Calculated properties

With r2SCAN meta-GGA, we obtain for EuSbBS₄ in No. 62 an absolute local spin moment on Eu including SOC of 6.82 μ_B and a total ms (with SOC) of 6.98 μB per formula unit.